Simulation summary

When Sc3Li2AsS4 [R-3m, no. 166] is calculated with derived from the RPA on formation and cohesion (on r²SCAN's orbitals), the gravimetric heat of formation (RPA, exothermic positive) is 5.127 kJ/g.